Simulation summary

DFT-r2SCAN gives Hf at the Σ5 (210)[001] symmetric tilt grain boundary in fcc Rh (substituting for Rh 3.6 Å from the boundary plane, one solute atom per 0.81 nm²) (remark: this method missed its lab check) an energy change on moving the solute from a substitutional site in bulk Rh to the segregation site of 0.05 eV.
DFT-PBEsol gives palladium at the coincidence-lattice interface of rhodium (111) with the titanium-terminated (111) face of TiN (interfacial solute density of one atom per 1.00 nm², 16:13 surface cells in coincidence at 13.9°, TiN side strained by -0.4% and -0.4%) (remark: not checked against measurements; an idealized interface, with no sites tried inside the TiN) an energy change on moving the solute from a substitutional site in bulk Rh to the most stable segregation site of -0.14 eV.